Q: What does r2SCAN+rVV10 give for Ba2Cd3In (Cm)?
A: The bulk modulus is 32 GPa.